{"compound": "HfSe2S", "space_group": "P21/m", "method": "HSE06", "magnetic moment [μB/atom]": 0.00}